Cs1 O3 Pa1 (Pm-3m, No. 221) by DFT-r2SCAN => density 7.87 g/cm³, energy above competing phases 5 meV/atom, cohesive energy 6.41 eV/atom
C2 O2 Rb1 (C2/m, No. 12) by DFT-r2SCAN => density 2.87 g/cm³, energy above competing phases 247 meV/atom, cohesive energy 5.43 eV/atom
AgCdAlTe3 (Cc) by DFT-r2SCAN => density 5.42 g/cm³, energy above competing phases 13 meV/atom, cohesive energy 2.86 eV/atom
Cu1 Ga1 Mg2 S4 (Pmn2_1, No. 31) by r2SCAN+rVV10 => density 3.16 g/cm³, energy above competing phases 50 meV/atom, cohesive energy 4.03 eV/atom
Ca3 Mo1 O6 (P2_1/c, No. 14) by DFT-r2SCAN => density 4.06 g/cm³, energy above competing phases 8 meV/atom, cohesive energy 5.83 eV/atom
As1 Pd1 Tl2 (R3m, No. 160) by r2SCAN+rVV10 => density 9.63 g/cm³, cohesive energy 3.22 eV/atom, states at Fermi level 0.24 per eV per atom
Al3 Ru1 Sc2 (P6_3/mmc, No. 194) by DFT-PBEsol => density 4.45 g/cm³, energy above competing phases -45 meV/atom, states at Fermi level 0.67 per eV per atom
Ba2 Ce1 Mn1 O5 (Cmc2_1, No. 36) by r2SCAN+U => density 6.11 g/cm³, energy above competing phases 59 meV/atom